First-principles data

| Crystal | Case | Theory | Remark | Initial-state contribution to the oxygen 1s chemical shift from oxygen with 2 bonded hydrogen neighbours in H₂O vapour [eV] |
|---|---|---|---|---|
| HfO₂(001) (monoclinic, hydroxylated, bridging OH at 7.6 nm⁻²) | O atom (bonded to O and Hf of the surface; accepting an H bond from O) of adsorbed atomic O, coverage 0.95 per nm² | r2SCAN ΔSCF on r2SCAN+rVV10 geometries | not checked against measurements | 0.69 |